When AuInTe4 (C2/m) (+3% biaxial strain in the (001) plane, other dimensions held) is calculated with GGA-PBEsol, the N(E) within ~0.2 eV of E_F is 0.539 states/eV per atom, the elastic strain energy is 20.60 meV/atom and the mean biaxial stress (tension positive) is 3.559 GPa.

When Sn3NbGa2N2 (P3m1) is calculated with HSE06, the N(E) within ~0.2 eV of E_F is 0.328 states/eV per atom.

When La2RuPd (Amm2) is calculated with HSE06, the N(E) within ~0.2 eV of E_F is 0.383 states/eV per atom and the average Fermi velocity is 4.479 10⁵ m/s.

We ran MS0 on SrMgLa2 (Pmm2) and found that its N(E) within ~0.2 eV of E_F is 1.083 states/eV per atom and its average Fermi velocity is 2.817 10⁵ m/s.

When MgZrCo4 (F-43m) is calculated with HSE06, the N(E) within ~0.2 eV of E_F is 0.339 states/eV per atom, the spin polarization near the Fermi level is 6.84 % and the highest spin magnetic moment among all atomic sites is 1.963 μ_B.

We ran HSE06 on Mo3Sn (P4/mmm) and found that its N(E) within ~0.2 eV of E_F is 0.690 states/eV per atom and its average Fermi velocity is 4.679 10⁵ m/s.

When Zr3Sn (Pm-3m) is calculated with HISS (remark: doubtful: the k-mesh, or the interpolation on it, may be too coarse), the N(E) within ~0.2 eV of E_F is 0.744 states/eV per atom and the average Fermi velocity is 3.309 10⁵ m/s.

We ran r²SCAN on HfLuB4 (Pmmm) (keeping the HfZrB4 lattice) and found that its N(E) within ~0.2 eV of E_F is 0.175 states/eV per atom.

We ran rSCAN on Ag2CuRu (I-4m2) and found that its N(E) within ~0.2 eV of E_F is 0.679 states/eV per atom, its average Fermi velocity is 3.380 10⁵ m/s, its spin polarization near the Fermi level is -59.87 % and its highest spin magnetic moment among all atomic sites is 1.772 μ_B.

We ran optB86b-vdW on Cd4MgSe5 (R-3m) and found that its N(E) within ~0.2 eV of E_F is 0.225 states/eV per atom.

We ran BEEF-vdW on Mg2Pd2Ga (Immm) and found that its N(E) within ~0.2 eV of E_F is 0.372 states/eV per atom.

We ran OFR2 on Ti2PdSb3 (P-4m2) and found that its N(E) within ~0.2 eV of E_F is 0.681 states/eV per atom.

We ran optB88-vdW on Cd3Pd (I4/mmm) and found that its N(E) within ~0.2 eV of E_F is 0.305 states/eV per atom and its average Fermi velocity is 10.32 10⁵ m/s.

We ran LDA on ZrWSe2Te2 (P2/m) and found that its N(E) within ~0.2 eV of E_F is 0.585 states/eV per atom.

When Sc2TeSe (P-6m2) is calculated with HSE06, the N(E) within ~0.2 eV of E_F is 0.471 states/eV per atom and the average Fermi velocity is 3.474 10⁵ m/s.

We ran BEEF-vdW on AlLa (Pm-3m) and found that its N(E) within ~0.2 eV of E_F is 0.386 states/eV per atom, its average Fermi velocity is 4.608 10⁵ m/s, its ħω_p (directional average) is 3.056 eV and its orientationally averaged ρλ figure of merit is 32.72 10⁻¹⁶ Ω m².

We ran PBEsol+SOC on MnFeCoSn (Pmmm) and found that its N(E) within ~0.2 eV of E_F is 1.004 states/eV per atom, its highest spin magnetic moment among all atomic sites is 2.859 μ_B and its magnitude of the largest atomic orbital magnetic moment is 0.075 μ_B.

When MoAgPt (I4mm) is calculated with rSCAN, the N(E) within ~0.2 eV of E_F is 0.554 states/eV per atom and the average Fermi velocity is 5.472 10⁵ m/s.

We ran r²SCAN on TiCo3Ga4 (P4/mmm) (keeping the MnCo3Ga4 lattice) (remark: doubtful: a control may not isolate what it is meant to, or may not be quite as described) and found that its N(E) within ~0.2 eV of E_F is 0.569 states/eV per atom.

We ran GGA-PBEsol on PbInN (P4/nmm) and found that its N(E) within ~0.2 eV of E_F is 0.351 states/eV per atom.

When TaCuIrAl (Pmmm) is calculated with r²SCAN, the N(E) within ~0.2 eV of E_F is 0.483 states/eV per atom and the average Fermi velocity is 5.680 10⁵ m/s.

We ran r²SCAN on CaCu5Si (P4/mmm) and found that its N(E) within ~0.2 eV of E_F is 0.248 states/eV per atom.

We ran GGA-PBEsol on V2CGe (R3m) and found that its N(E) within ~0.2 eV of E_F is 0.660 states/eV per atom, its average Fermi velocity is 3.162 10⁵ m/s, its G_H is 116.6 GPa, its E_VRH is 293.6 GPa, its C11 is 331.5 GPa and its C12 is 124.0 GPa.

When WPt3In2 (P4/mmm) (keeping the WNi3In2 lattice) is calculated with SCAN+rVV10, the N(E) within ~0.2 eV of E_F is 0.491 states/eV per atom.